DFT results

formula, functional, distance to the nearest Al atom (at its lowest site) [Å], height above the clean surface's outermost atom (at its lowest site) [Å], magnitude of its Hirshfeld spin moment (at its lowest site) [μB]
F/Al(111) (single adatom), r2SCAN+rVV10, 1.69, 2.04, 0.00